## copper(II) oxide (space group P42/mmc, tetragonal), +1.5% biaxial strain in the (001) plane
revPBE results
density of states within about 0.2 eV of the Fermi energy: 0.562 states/eV per atom
mean magnitude of the group velocity on the Fermi surface: 2.947 10⁵ m/s
E_strain: 2.603 meV per atom
average in-plane stress (σxx + σyy)/2 (tensile > 0): 2.623 GPa

## Ge2SnZrO6 (space group Fm-3m)
DFT (LDA) results
remark: doubtful: it includes the strain energy of another functional's geometry
enthalpy of formation: -1.88 eV per atom